* orthorhombic zirconium diarsenide in No. 62, r²SCAN geometry, b < a < c setting: PBEsol + Boltzmann transport with a constant mean free path (remark: not checked against measurements) Δρ_⊥/ρ_0 (orbital, averaged over three axes, Bλ = 100 T·nm) 4.5 %, Δρ_⊥/ρ_0 (orbital, averaged over three axes, Bλ = 1000 T·nm) 140 %, longitudinal orbital MR ratio [ρ(B) − ρ(0)]/ρ(0) at Bℓ = 100 T nm, three-axis mean 1.7 %, longitudinal orbital MR ratio [ρ(B) − ρ(0)]/ρ(0) at Bℓ = 1000 T nm, three-axis mean 30 %